DFT results

Formula; Space group; Case; Theory; Remark; Result
Au2IrSc; No. 123; -; r2SCAN+SOC; -; density of states within about 0.4 eV of the Fermi level 0.183 states/eV per atom
CoFe2Ge8Ni; No. 71; -; HSE06 hybrid DFT; -; "density of states within about 0.4 eV of the Fermi level 0.210 states/eV per atom; spin polarisation near the Fermi level -2.56 %; largest spin moment on one atom 1.758 μB"
Ni3Ta; No. 194; neutral Ni vacancy (V(Ni)), calculated in a cell of 24 atoms; DFT (PBEsol); -; density of states within about 0.4 eV of the Fermi level 0.567 states/eV per atom
Ba4Pd3; No. 220; Li incorporated on the Pd sublattice (Li(Pd)), site fraction 1/12; optPBE-vdW; -; density of states within about 0.4 eV of the Fermi level 0.582 states/eV per atom
Cs3Na5Te8; No. 8; -; DFT (PBEsol); doubtful: the cells may differ in a second way, such as a distortion that only some of them made, so their differences needn't come from the stated change; volume 37.2 Å³ per atom
BaZn; No. 221; (110) surface plane, 5.6-Å-thick slab; DFT (PBEsol); -; surface energy 0.51 J/m²
LaCoSb2; P4/nmm; (101) surface, 8.0 Å film; DFT (PBEsol); -; "density of states within about 0.2 eV of the Fermi level 0.595 states/eV per atom; spin polarisation near the Fermi level 0.24 %; largest spin moment on one atom 0.726 μB"
Ge2Sn; No. 74; (001) surface plane, film thickness: 12.0 Å, termination: H; DFT-LDA; -; work function 4.38 eV